Calculated properties

Crystal, Space group, Case, Theory, Density of states within about 0.2 eV of the Fermi level [states/eV per atom]
Y₃IrNi₂Al₃, P6̄2m, "(101̄0) slab, 18.1 Å thick", r2SCAN meta-GGA, 0.819
NiAlP, -, "thin (110)-oriented layer, approximately 12 Å thick, indexed in the ordered unit cell, with Tl on the outermost Al sites", DFT (PBEsol), 0.409